formula  space group  theory  net magnetization [μB/atom]
SrCuCdF7  P21/c  r²SCAN+U  0.00
La4GeTe3  I4/mmm  r²SCAN  0.00